Computed values

HSE06 run on Ag₂MgGeTe₄ (I-4, tetragonal) finished: calculated band gap = 1.08 eV
HSE06 run on Zn₈In₇BP₈S₈ (P1, triclinic) finished: calculated band gap = 1.92 eV